crystal, space group, method, shear modulus G [GPa], Young's modulus [GPa]
rhombohedral Th3Sc3Hf4Pt7Au3Pb7Sn3, R3m, r2SCAN+rVV10, 52, 135